First-principles data

| crystal | symmetry | case | method | remark | surface energy per unit area [J m⁻²] |
|---|---|---|---|---|---|
| hexagonal Ti3N | P6_322, No. 182 | (10-10)-oriented surface | r2SCAN | - | 2.39 |
| orthorhombic sulphuryl fluoride | Fmm2, No. 42 | (011)-oriented surface | r²SCAN+rVV10 | - | 0.16 |
| Cu15O14(O2) | P-1 | (001) surface | r²SCAN+U+rVV10 | - | 0.45 |
| tetragonal CdAl2SnAs4 | I-4, No. 82 | (102)-oriented surface | r2SCAN | - | 0.70 |
| monoclinic Li4CaMg2Si2N6 | C2/m, No. 12 | (001)-oriented surface | r2SCAN | - | 1.15 |
| LaNi2Ru3 | P6/mmm | (11-22) surface | r2SCAN | - | 2.10 |
| SrCa(O2)(OH)2 | P2/m | (001) surface | r2SCAN | - | 0.10 |
| orthorhombic Ti5TaAlSnO | Pmn2_1, No. 31 | (101)-oriented surface | r2SCAN | - | 1.74 |
| trigonal TlSnNb2S4 | P-3m1, No. 164 | (0001)-oriented surface | r²SCAN+rVV10 | - | 0.22 |
| MgZnSi2N4 | Pc | (010) surface, another cut | r2SCAN | - | 2.15 |
| Ni4GeSi | Pmn21 | (010) surface, another cut, no spin | r2SCAN | - | 1.68 |
| MgSiB2 | P42/mmc | (102) surface | r2SCAN | - | 1.31 |
| hexagonal Ta3VN4 | P-6m2, No. 187 | (21-30)-oriented surface | r2SCAN | - | 3.08 |
| cubic Ti5Os8Ge3 | Pm-3m, No. 221 | (211)-oriented surface | r2SCAN | may be polar | 3.00 |
| orthorhombic HfTa2N5 | Cmcm, No. 63 | (021)-oriented surface | r2SCAN | - | 0.47 |
| Pt2Cu | C2/m | (310) surface | r²SCAN+rVV10 | - | 2.08 |
| monoclinic LiAl5Sb4Te2 | Cm, No. 8 | (512)-oriented surface | r²SCAN+rVV10 | - | 0.63 |
| orthorhombic Pd5Cu2Ga | Pbam, No. 55 | (031)-oriented surface | r2SCAN | - | 1.61 |
| hexagonal Th5Bi3 | P6_3/mcm, No. 193 | (10-10)-oriented surface | r²SCAN+rVV10 | - | 1.07 |
| tetragonal Nb2Re | I4/mmm, No. 139 | (102)-oriented surface | r2SCAN | - | 3.06 |
| trigonal RbTl2I3 | P-3m1, No. 164 | (20-21)-oriented surface | r2SCAN | - | 0.15 |
| MgOsB2 | Pnma | (111) surface | r2SCAN | - | 2.03 |
| Hg3Zn7Si10As20 | C2 | (015) surface | r2SCAN | may be polar | 0.79 |
| hexagonal LiSiB | P-6m2, No. 187 | (11-20)-oriented surface | r2SCAN | - | 0.99 |